Computed values

crystal; system; functional; remark; ¹⁷O NMR quadrupolar coupling parameter C_Q [MHz]; electric field gradient asymmetry parameter
low-density amorphous InGaZnO4 (5.53 g/cm³); "O atom (bonded to 1 In, 1 Ga and 2 Zn; 3.74 Å from the defect) at interstitial H (charge -1; as a hydroxyl; nearest metals Ga at 2.4 Å, Zn at 2.5 Å, Ga at 2.7 Å, In at 2.9 Å and Zn at 3.0 Å)"; r²SCAN; "such values missed their lab check; a learned potential made the glass; metals trap two of the electrons, and in HSE06 such forms are almost never as stable as charge +1; includes a lasting rearrangement of the glass"; -1.76; 0.57